{"compound": "CaZnGa3", "space_group": "I-4m2", "method": "PBEsol", "DOS within ~0.4 eV of E_F [states/eV per atom]": 0.222}
{"compound": "ReIr₄", "space_group": "I4/m, no. 87", "method": "PBEsol", "DOS within ~0.4 eV of E_F [states/eV per atom]": 0.862, "polycrystalline shear modulus in the Voigt-Reuss-Hill approximation [GPa]": 242.7, "Hill-averaged Young's modulus [GPa]": 602.6, "elastic stiffness constant C11 [GPa]": 674.2, "elastic stiffness constant C12 [GPa]": 225.8, "elastic stiffness constant C13 [GPa]": 262.9}
{"compound": "LiNiH₃", "space_group": "R-3m, no. 166", "method": "LAK", "DOS within ~0.4 eV of E_F [states/eV per atom]": 0.143}
{"compound": "LaCoAl", "space_group": "Pbcm", "system": "Pd substituting for Co, 1 in 8", "method": "r2SCAN-L", "DOS within ~0.4 eV of E_F [states/eV per atom]": 0.760}
{"compound": "AlB2-type MgB2", "space_group": "P6/mmm", "system": "Br substituting for B, 1 in 48", "method": "HISS", "DOS within ~0.4 eV of E_F [states/eV per atom]": 0.125}
{"compound": "Mg8YZn4", "space_group": "I4/mmm", "system": "Cd substituting for Mg (14-fold site), 1 in 32", "method": "HSE06", "DOS within ~0.4 eV of E_F [states/eV per atom]": 0.293}
{"compound": "PtHg₄Cu₃", "space_group": "Pmmm, no. 47", "method": "HSE06", "DOS within ~0.4 eV of E_F [states/eV per atom]": 0.248}
{"compound": "La₂Ir₄AlSn₃", "space_group": "P-4m2, no. 115", "method": "PBEsol", "DOS within ~0.4 eV of E_F [states/eV per atom]": 0.619}
{"compound": "La₂ScPt₃Si₄", "space_group": "P-4m2, no. 115", "system": "neutral antisite Pt on the Si sublattice (site 2 of 3), 30-atom supercell", "method": "v2-sregTM", "DOS within ~0.4 eV of E_F [states/eV per atom]": 0.498}
{"compound": "Ca2IrPd3Ga4", "space_group": "P-4m2", "method": "r2SCAN", "DOS within ~0.4 eV of E_F [states/eV per atom]": 0.401}
{"compound": "Sc₂Se", "space_group": "P-3m1, no. 164", "system": "neutral H interstitial defect, 27-atom supercell", "method": "r2SCAN", "DOS within ~0.4 eV of E_F [states/eV per atom]": 0.995}
{"compound": "Y4Rh3Pd", "space_group": "P4/mmm", "method": "optB88-vdW", "DOS within ~0.4 eV of E_F [states/eV per atom]": 0.523}
{"compound": "Ta₂MoCo₈Ni", "space_group": "P3m1, no. 156", "system": "neutral Ta-site vacancy (next to 10 Co, 3 Ni and 3 Ta), 36-atom supercell", "method": "r2SCAN", "DOS within ~0.4 eV of E_F [states/eV per atom]": 1.037, "DOS spin polarization near E_F [%]": -29.04, "net μ_spin per cell [Bohr magnetons]": 41.61, "largest atomic spin magnetic moment [Bohr magnetons]": 2.088}
{"compound": "Zr4InGeN2", "space_group": "P-6m2", "method": "BEEF-vdW", "DOS within ~0.4 eV of E_F [states/eV per atom]": 0.456}
{"compound": "V₅S₄", "space_group": "I4/m, no. 87", "system": "Ag on the vanadium site (12-fold site), 1/15 substitution", "method": "r2SCAN", "DOS within ~0.4 eV of E_F [states/eV per atom]": 0.650}
{"compound": "delta′-NbN", "method": "HSE06", "DOS within ~0.4 eV of E_F [states/eV per atom]": 0.147}
{"compound": "Pd₅AuCu₂", "space_group": "I4/mmm, no. 139", "system": "Cd on the Cu site, x_Cd = 25%", "method": "r2SCAN-L", "DOS within ~0.4 eV of E_F [states/eV per atom]": 0.804}
{"compound": "Mg₄CuPt₂₃Ga₄", "space_group": "I4/mmm, no. 139", "method": "HSE06", "DOS within ~0.4 eV of E_F [states/eV per atom]": 0.513}
{"compound": "Sr₂Ir₃Rh", "space_group": "R-3m, no. 166", "method": "PBEsol+U", "DOS within ~0.4 eV of E_F [states/eV per atom]": 1.032}
{"compound": "Nb₃CrAl₂C₂", "space_group": "P3m1, no. 156", "method": "optB88-vdW", "DOS within ~0.4 eV of E_F [states/eV per atom]": 0.501}
{"compound": "Ag₃Al₅", "space_group": "P2/m, no. 10", "system": "neutral Al-site vacancy (next to 5 Ag and 7 Al), 32-atom supercell", "method": "r2SCAN", "DOS within ~0.4 eV of E_F [states/eV per atom]": 0.315}
{"compound": "NbSi₄C₅", "space_group": "I-4m2, no. 119", "system": "neutral C-site vacancy (site 3 of 3), 50-atom supercell", "method": "HISS", "DOS within ~0.4 eV of E_F [states/eV per atom]": 0.119}
{"compound": "HfGa2-type TiAl₂", "system": "Sn on the Ti site, 1/8 substitution", "method": "optB88-vdW", "DOS within ~0.4 eV of E_F [states/eV per atom]": 0.525}
{"compound": "Mg₂LaPrPt₂In₆", "space_group": "Pmm2, no. 25", "method": "r2SCAN", "DOS within ~0.4 eV of E_F [states/eV per atom]": 0.465, "DOS spin polarization near E_F [%]": 61.63, "largest atomic spin magnetic moment [Bohr magnetons]": 2.210}